## CsAuSe (space group Cmcm)
r²SCAN+rVV10 shifted to the HSE06 gap results
refractive index in the long-wavelength limit: 2.20
electronic part of the relative permittivity (εel): 4.83
optical constant n at 589 nm: 2.32
Δn (long-wavelength limit): 0.374
birefringence Δn at 589 nm: 0.460
Abbe number: 12

## CuCe2LiO2Te2 (space group P-4m2)
r²SCAN shifted to the HSE06 gap results
refractive index in the long-wavelength limit: 2.43
electronic part of the relative permittivity (εel): 5.91
optical constant n at 589 nm: 2.55
Δn (long-wavelength limit): 0.037
birefringence Δn at 589 nm: 0.043
energy at which direct absorption first reaches 1 per micrometre: 2.77 eV

## La2YbS4 (space group I-42d)
r²SCAN shifted to the HSE06 gap results
refractive index in the long-wavelength limit: 2.70
electronic part of the relative permittivity (εel): 7.29
optical constant n at 589 nm: 3.43
Δn (long-wavelength limit): 0.046
birefringence Δn at 589 nm: 0.345
energy at which direct absorption first reaches 1 per micrometre: 1.76 eV

## Sr3As2 (space group P-3m1)
r²SCAN+rVV10 shifted to the HSE06 gap results
refractive index in the long-wavelength limit: 2.76
electronic part of the relative permittivity (εel): 7.60
optical constant n at 589 nm: 3.69
Δn (long-wavelength limit): 0.031
birefringence Δn at 589 nm: 0.618
energy at which direct absorption first reaches 1 per micrometre: 1.78 eV

## URb2O2Se2 (space group C2/m)
r²SCAN+rVV10 shifted to the HSE06 gap results
refractive index in the long-wavelength limit: 2.15
electronic part of the relative permittivity (εel): 4.62
optical constant n at 589 nm: 2.44
Δn (long-wavelength limit): 0.423
birefringence Δn at 589 nm: 0.839
energy at which direct absorption first reaches 1 per micrometre: 2.38 eV

## ZrCeGe2O8 (space group I-4m2)
r²SCAN shifted to the HSE06 gap results
refractive index in the long-wavelength limit: 2.01
electronic part of the relative permittivity (εel): 4.04
optical constant n at 589 nm: 2.07
Δn (long-wavelength limit): 0.033
birefringence Δn at 589 nm: 0.028
Abbe number: 21

## InRhI6 (space group C2)
r²SCAN shifted to the HSE06 gap+SOC results
refractive index in the long-wavelength limit: 2.54
electronic part of the relative permittivity (εel): 6.47
optical constant n at 589 nm: 3.14
Δn (long-wavelength limit): 0.098
birefringence Δn at 589 nm: 0.208
energy at which direct absorption first reaches 1 per micrometre: 2.21 eV

## ZnSrCsCl5 (space group C2/c)
r²SCAN+rVV10 shifted to the HSE06 gap results
refractive index in the long-wavelength limit: 1.62
electronic part of the relative permittivity (εel): 2.61
optical constant n at 589 nm: 1.64
Δn (long-wavelength limit): 0.016
birefringence Δn at 589 nm: 0.017
Abbe number: 47

## Bi2LaBaSe6 (space group P21/c)
r²SCAN shifted to the HSE06 gap+SOC results
refractive index in the long-wavelength limit: 3.57
electronic part of the relative permittivity (εel): 12.7
optical constant n at 589 nm: 4.40
Δn (long-wavelength limit): 0.597
birefringence Δn at 589 nm: 1.356
energy at which direct absorption first reaches 1 per micrometre: 1.12 eV

## Ba3CdU2S9 (space group P-3m1)
r²SCAN+rVV10 shifted to the HSE06 gap results
refractive index in the long-wavelength limit: 2.55
electronic part of the relative permittivity (εel): 6.49
optical constant n at 589 nm: 2.89
Δn (long-wavelength limit): 0.011
birefringence Δn at 589 nm: 0.092
energy at which direct absorption first reaches 1 per micrometre: 2.26 eV

## PmLa2Tl3S6 (space group C2/m)
r²SCAN+rVV10 shifted to the HSE06 gap results
refractive index in the long-wavelength limit: 2.53
electronic part of the relative permittivity (εel): 6.41
optical constant n at 589 nm: 2.70
Δn (long-wavelength limit): 0.013
birefringence Δn at 589 nm: 0.017
energy at which direct absorption first reaches 1 per micrometre: 3.28 eV

## Al2Sr2SiO7 (space group P21)
r²SCAN shifted to the HSE06 gap results
refractive index in the long-wavelength limit: 1.65
electronic part of the relative permittivity (εel): 2.71
optical constant n at 589 nm: 1.66
Δn (long-wavelength limit): 0.008
birefringence Δn at 589 nm: 0.008
Abbe number: 65

## HfSrS3 (space group R3c)
r²SCAN shifted to the HSE06 gap results
refractive index in the long-wavelength limit: 2.64
electronic part of the relative permittivity (εel): 6.96
optical constant n at 589 nm: 2.98
Δn (long-wavelength limit): 0.011
birefringence Δn at 589 nm: 0.048
energy at which direct absorption first reaches 1 per micrometre: 2.38 eV

## AuCsO2 (space group Cmcm)
r²SCAN shifted to the HSE06 gap results
refractive index in the long-wavelength limit: 1.85
electronic part of the relative permittivity (εel): 3.44
optical constant n at 589 nm: 1.90
Δn (long-wavelength limit): 0.397
birefringence Δn at 589 nm: 0.448
Abbe number: 24

## AmGdRa2O6 (space group Fm-3m)
r²SCAN shifted to the HSE06 gap results
refractive index in the long-wavelength limit: 2.11
electronic part of the relative permittivity (εel): 4.47
optical constant n at 589 nm: 2.18
Abbe number: 20
energy at which direct absorption first reaches 1 per micrometre: 3.35 eV
calculated absorption onset energy minus bandgap: 0.09 eV

## LuCaF5 (space group C2/c)
r²SCAN shifted to the HSE06 gap results
refractive index in the long-wavelength limit: 1.54
electronic part of the relative permittivity (εel): 2.36
optical constant n at 589 nm: 1.54
Δn (long-wavelength limit): 0.025
birefringence Δn at 589 nm: 0.026
Abbe number: 110